1. isolated Ru adatom on Cu(100) whose top layer contains Ge at a fraction of 1/4: r2SCAN+rVV10 (remark: this method missed its lab check on metal adatoms; functionals disagree on its spin; the added element's arrangement is assumed; one such structure, met by chance) adsorption energy relative to the gas-phase atom after incorporation into or restructuring of the surface -5.384 eV
2. a single Ru adatom on one layer of pseudomorphic Cu on Rh(111): DFT (PBEsol) (remark: the same calculation in r2SCAN+rVV10 missed its lab check on metal adatoms; functionals disagree on its spin; the added element's arrangement is assumed; one such structure, met by chance) adsorption energy relative to the gas-phase atom after incorporation into or restructuring of the surface -6.027 eV